Computed values

| compound | symmetry | case | functional | calculated smallest direct gap [eV] | observed |
|---|---|---|---|---|---|
| Al₃As₂Sb | I4̄m2, no. 119 | on the lattice of Ga3As2Sb | PBE | 1.054 | - |
| 2H-carborundum | P6₃mc, no. 186 | - | GW (G0W0 from PBE) | 4.895 | SiC (cubic, F-43m): smallest direct gap = 6.0 eV (300 K) |
| In₂SSe₂ | P3̄m1, no. 164 | - | HSE06 | 1.282 | - |
| GeP | - | sheet, +1.2% biaxial strain in its plane | HSE06@PBE | 2.444 | - |